DFT results

Crystal, System, Functional, Remark, Bader charge on the attacked Ge atom [e], net Bader charge on the departing Se [e], Bader charge on the attacking H atom of the molecule [e], Atoms-in-molecules (AIM) net charge of the transferred hydrogen [e]
GeSe₂ in non-crystalline form, "reaction Ge-Se + H2 → Ge-H + H-Se of one molecule with one Ge-Se bond, pre-reaction complex, site: 2.4 Å Ge–Se bond selected for low product energy, Ge coordinated by 4 Se, leaving Se by 2 Ge, angle to the bond 79°", r2SCAN+rVV10, a learned potential made the glass, 0.98, -0.51, -0.04, 0.01